r2SCAN meta-GGA run on low quartz (silicon dioxide), As substitutional on Si neighboring an interstitial F atom (As_Si–Fᵢ), q = 0 (remark: such values missed their lab check) finished: initial-state O 1s ΔBE referenced to the defect-free host (1 atom, distance to defect center 1.9 Å, algebraic minimum over 2 nonequivalent sites at that distance) = 0.66 eV, initial-state ΔEB(O 1s) w.r.t. perfect crystal (avg. of 2 atoms at r = 1.9 Å from defect center, higher-valued of 2 site types at this r) = 0.72 eV, initial-state O 1s BE shift vs. pristine bulk (one atom, 2.6 Å from defect center) = 0.22 eV, initial-state Si 2p BE shift vs. pristine bulk (one atom, 2.8 Å from defect center) = 0.24 eV, initial-state Si 2p BE shift vs. pristine bulk (one atom, 2.9 Å from defect center) = 0.20 eV, initial-state O 1s BE shift vs. pristine bulk (one atom, 3.1 Å from defect center) = 0.06 eV